{"compound": "reaction HI* → H* + I* on Ru(0001) precovered with 1.3 cod per nm²", "system": "1.59 nm² cell, cod: 1,5-cyclooctadiene", "method": "optB88-vdW//rev-vdW-DF2", "remark": "the same calculation in rev-vdW-DF2 missed its lab check on clean surfaces' barriers; the clean surface's value is doubtful; the saddle is mainly another motion than the bond's breaking; the clean surface's cell may differ in width", "TS energy shift, covered minus clean surface, gas-referenced [eV]": 0.26}